Task: estimate the HSE06 result for an isolated sheet of SiSSe.
Answer: calculated widest gap near the Fermi level 1.433 eV and calculated gap between filled and empty levels 1.433 eV

Q: What does HSE06@PBE give for a (11-20)-oriented film of SrBaO2 (about 8 Å thick ({110} on the underlying cubic axes), with Ca for the outermost Ba)?
A: The calculated smallest direct gap is 3.308 eV.

Q: What does LDA (VWN) give for a (10-10)-oriented hcp Mg surface [P6_3/mmc] (11.0 Å film) (remark: doubtful: it includes the strain energy of another functional's geometry)?
A: The surface energy is 0.68 J/m2.
In the lab, Mg (P63/mmc) shows a mean surface energy of 0.79 J/m².

Task: estimate the PBE+D3 result for Sb substituting for Se (site 1 of 4) in In3GaSe4 [P3m1] (1 in 16).
Answer: calculated gap between filled and empty levels 0.000 eV

Task: estimate the PET-MAD-S 1.6 (machine-learned potential) result for the (100) surface of W2MoSi6 [C2/m] (11.8 Å film).
Answer: surface energy 2.51 J/m2

Task: estimate the PBEsol result for Ge substituting for Ga (site 3 of 5) in Ga5InP6 [P3m1] (1 in 15).
Answer: calculated widest gap near the Fermi level 0.619 eV and calculated gap between filled and empty levels 0.000 eV

Task: estimate the LDA result for a (010)-oriented TiHfCSi surface [Pmc2_1] (4.8 Å film) (remark: doubtful: it includes the strain energy of another functional's geometry).
Answer: surface energy 2.38 J/m2

Task: estimate the r2SCAN+rVV10 result for Nb substituting for W in WMoO6 [Pc] (1 in 4) (remark: doubtful: the moment doesn't fit the electron count, so bands are partly filled on this k-mesh).
Answer: net spin moment of the cell 0.555 μB and largest spin moment on one atom 0.060 μB